Computed values

MgPd2 (space group Pnma), (210) surface
functional: PET-MAD
ΔE_ads of undissociated CH4 (relaxed and computed with an ML potential): -0.16 eV
co-adsorption energy of neighbouring CH4 fragments from a machine-learning interatomic potential at its own optimised geometries: 0.21 eV

scandium iridium arsenide (ScIrAs) (space group P-62m), (11-21) surface plane
functional: PET-MAD
ΔE_ads of undissociated CH4 (relaxed and computed with an ML potential): -0.32 eV
co-adsorption energy of neighbouring CH4 fragments from a machine-learning interatomic potential at its own optimised geometries: -0.28 eV

Mg-Pd-Pt compound MgPdPt (space group Pnma), (210) surface plane
functional: PET-MAD
ΔE_ads of undissociated CH4 (relaxed and computed with an ML potential): -0.17 eV
co-adsorption energy of neighbouring CH4 fragments from a machine-learning interatomic potential at its own optimised geometries: -0.05 eV